Computed values

Q: What does DFT (LDA) give for ordered Co3Al0.5Ga0.5 (No. 129) (2/2 superlattice)?
A: The N(E) within ~0.4 eV of E_F is 1.451 states/eV per atom, the spin polarization near the Fermi level is -47.03 % and the maximum spin magnetic moment on a single atom is 1.438 μB.

Task: estimate the PBEsol+U result for CuNiO2 (No. 47) (1/1 superlattice).
Answer: N(E) within ~0.4 eV of E_F 0.376 states/eV per atom

Q: What does DFT-PBEsol give for B1 ZnTe?
A: The N(E) within ~0.4 eV of E_F is 0.458 states/eV per atom.

Q: What does TM give for TiCo2Rh (P4/mmm)?
A: The N(E) within ~0.4 eV of E_F is 1.161 states/eV per atom.